Simulation summary

| crystal | system | theory | remark | result |
|---|---|---|---|---|
| Zn0.67Mg0.33O (wurtzite), Ca content 16.7% of cation sites | stress-free, one quasi-random Zn24Mg16Ca8O48 cell, uniform polarization reversal through the layered hexagonal structure | r2SCAN+rVV10 | - | volume per cation at the transition state 24.11 Å³; saddle-point c/a ratio 1.330; computed band gap (at the transition state) 2.4 eV |
| wurtzite GaN with Mg on 16.7% of the cation sites and Ge on 16.7% of the cation sites | stress-free, one quasi-random Ga32Mg8Ge8N48 cell, lowest unconstrained path found for polarization reversal in 48 formula units | r2SCAN+rVV10 | - | volume per cation at the transition state 23.44 Å³; saddle-point c/a ratio 1.633; computed band gap (at the transition state) 1.6 eV |
| wurtzite GaN with In on 16.7% of the cation sites | (0001) film at -1% biaxial strain, one quasi-random Ga40In8N48 cell, uniform polarization reversal through the layered hexagonal structure | r2SCAN+rVV10 | - | volume per cation at the transition state 23.68 Å³; saddle-point c/a ratio 1.662; computed band gap (at the transition state) 2.1 eV |
| polar orthorhombic ZrO2 with Sn substituting for 6.25% of the cations | (111) film at -2% biaxial strain, one quasi-random Zr30Sn2O64 cell, uniform polarization reversal with the polar and spacer layers swapping roles | r2SCAN+rVV10 | - | volume per cation at the transition state 33.55 Å³; computed band gap (at the transition state) 4.4 eV |
| polar orthorhombic (Pca21) ZrO2 with Se on 3.12% of the anion sites | stress-free, Zr32O62Se2 cell, uniform polarization reversal with oxygen crossing the cation planes, through Pbcm | r2SCAN+rVV10 | - | volume per cation at the transition state 34.14 Å³; computed band gap (at the transition state) 2.3 eV |
| P42/nmc tetragonal HfO2 containing 6.25% magnesium and 12.5% niobium on the metal sites | stress-free, one quasi-random Hf26Nb4Mg2O64 cell | r2SCAN+rVV10 | the tetragonal cell is distorted, and is tetragonal only on average | cell volume divided by the number of cation sites 32.85 Å³ |
| Pca2₁ ZrO2 with 12.5% Sc on cation sites, compensated by vacancies on 3.12% of O sites | (001) film at -2% biaxial strain, one quasi-random Zr28Sc4O62 cell | r2SCAN+rVV10 | the polar phase is strongly distorted | cell volume divided by the number of cation sites 32.84 Å³; mean displacement of the anions along the polar axis from the cubic fluorite positions 0.198 Å; mean in-plane stress (tensile positive) -9.1 GPa |
| wurtzite AlN co-doped with Sr (8.33% of cation sites) and Sn (8.33% of cation sites) | stress-free, one quasi-random Al40Sr4Sn4N48 cell, lowest unconstrained path found for polarization reversal in 48 formula units | r2SCAN+rVV10 | - | volume per cation at the transition state 23.26 Å³; saddle-point c/a ratio 1.623; computed band gap (at the transition state) 1.9 eV |
| rock salt ZnO with S on 4.17% of the anion sites | stress-free, Zn48O46S2 cell | r2SCAN+rVV10 | - | cell volume divided by the number of cation sites 19.78 Å³ |
| Sc- and W-codoped o-ZrO2 (Pca2₁), Sc at 12.5% and W at 6.25% of the cation sublattice | stress-free, one quasi-random Zr26Sc4W2O64 cell, uniform polarization reversal with the polar and spacer layers swapping roles | r2SCAN+rVV10 | another path to the same state is lower | volume per cation at the transition state 36.04 Å³; computed band gap (at the transition state) 3.3 eV |
| Al- and Ta-codoped o-HfO2 (Pca2₁), Al at 6.25% and Ta at 6.25% of the cation sublattice | (001) film at -2% biaxial strain, one quasi-random Hf28Al2Ta2O64 cell, uniform polarization reversal with oxygen crossing the cation planes, through Pbcm | r2SCAN+rVV10 | - | volume per cation at the transition state 31.50 Å³; computed band gap (at the transition state) 4.1 eV |
| Sr-substituted Pbca Hf0.5Zr0.5O2 (antipolar orthorhombic), Sr/(all cations) = 6.25%, compensating O vacancy site fraction = 3.12% | clamped to the polar phase's (111) plane at -2% biaxial strain, in its own lowest orientation, one quasi-random Hf15Zr15Sr2O62 cell | r2SCAN+rVV10 | - | cell volume divided by the number of cation sites 33.25 Å³; mean in-plane stress (tensile positive) -5.9 GPa |
| antipolar Pbca HfO2 with a cation-site Ca fraction of 3.12% and O-site vacancy fractions of 1.56% compensating plus 3.12% uncompensated | stress-free, one quasi-random Hf31CaO61 cell | r2SCAN+rVV10 | - | cell volume divided by the number of cation sites 32.88 Å³ |
| wurtzite GaN co-doped with Li (12.5% of cation sites) and Hf (25% of cation sites) | stress-free, one quasi-random Ga30Hf12Li6N48 cell, lowest unconstrained path found for polarization reversal in 48 formula units | r2SCAN+rVV10 | - | volume per cation at the transition state 24.60 Å³; saddle-point c/a ratio 1.534; computed band gap (at the transition state) 2.0 eV |
| Pca2₁ ZrO2 with 6.25% In on cation sites, compensated by vacancies on 1.56% of O sites | clamped to the polar phase's (111) plane at -2% biaxial strain, in its own lowest orientation, one quasi-random Zr30In2O63 cell | r2SCAN+rVV10 | - | cell volume divided by the number of cation sites 33.35 Å³; mean in-plane stress (tensile positive) -7.4 GPa |
| N/F anion-codoped Pca21 HfO2, N on 1.56% and F on 1.56% of the anion sublattice | stress-free, Hf32O62NF cell, lowest unconstrained path found for polarization reversal in 32 formula units | r2SCAN+rVV10 | - | volume per cation at the transition state 32.93 Å³; computed band gap (at the transition state) 4.6 eV |